Within HSE, interstitial H near the interface of SiO2 on Si(001) under 1.5% biaxial compression (8.3 Å into the Si from interface 1, bonded to 2 Si at charge +1, bonded to 1 Si at charge -1) (remark: one site in one model; a metastable level; this method missed its lab check; includes rebonding) is found to have a vertical (Franck–Condon) transition level from charge state -1 to 0, above E_V of Si of 0.23 eV, an E_rel (q: -1 → 0, after the vertical transition) of 0.31 eV and an offset ΔQ of the potential energy minima in the configuration coordinate diagram, 0/-1 of 5.8 amu^½ Å.
interstitial O near the interfaces of the HfO₂/SiO₂/Si(001) structure (0.6 Å into the Si from interface 1, the upper (001) face of Si against SiO2, bonded to 2 Si at charge 0, bonded to 2 Si at charge -2) was studied in HSE (remark: one site in one model; one charge is only metastable; not converged with the cell's size; this method missed its lab check; includes rebonding), where its vertical (Franck–Condon) transition level from charge state -1 to 0, above E_V of Si equals 0.72 eV, its E_rel (q: -1 → 0, after the vertical transition) equals 3.66 eV and its offset ΔQ of the potential energy minima in the configuration coordinate diagram, 0/-1 equals 11.4 amu^½ Å.